Computed values

Formula & Symmetry & System & Functional & Work function [eV] \\
\hline
orthorhombic Ca$_{3}$Au$_{3}$In & No. 62 & (301)-oriented surface & PBEsol & 3.24 \\
trigonal MnCo$_{3}$Ge$_{2}$ & No. 164 & (10$\bar{1}$3)-oriented surface & r²SCAN & 4.56 \\
orthorhombic Sc$_{2}$BiTe & No. 57 & (211)-oriented surface & r²SCAN+rVV10 & 2.91 \\
orthorhombic TiWSi & No. 62 & (101)-oriented surface & r²SCAN & 4.08 \\
tetragonal LaAu$_{2}$Ga$_{2}$ & No. 129 & (112)-oriented surface & r²SCAN & 3.86 \\
tetragonal ordered Co$_{3}$Ge$_{0.5}$Si$_{0.5}$ & No. 123 & (112)-oriented surface & r²SCAN & 4.89 \\
WNiP & P-62m & (20-21) surface, no spin & r²SCAN & 4.51 \\
tetragonal AcAu$_{2}$Cd$_{4}$ & No. 136 & (201)-oriented surface & r²SCAN & 3.74 \\